Simulation summary

ZnMgSe2 (P-4m2), carbon dopant on a selenium site, alloy with ordered site occupancies
functional: DD-RSH-CAM
remark: this charge state isn't settled
d_NN(C–Zn) at q = -2: 1.95 Å
off-center distance of the C dopant, charge state -2: 0.10 Å